Simulation summary

When AuGaSe2 [Ibam, no. 72] is calculated with r2SCAN+D3(BJ) (remark: doubtful), the hole mass (harmonic mean over directions) is 0.288 m_e.